Calculated properties

Within a mean-field microkinetic model on r2SCAN+rVV10//rev-vdW-DF2 (worse than guessing on published processes), two-step (AB) thermal ALD of Mo on single-crystal Mo(111), A = MoOCl4, B = H2 (doses: 10 Pa for 2 s then 100 Pa for 10 s, with 5 s purges) (remark: this model missed its lab check; a real surface may go on oxidising; self-limited growth, with solid MoO2 favoured) is found to have a net Mo growth per cycle (200 °C) of 0.34 atoms/nm².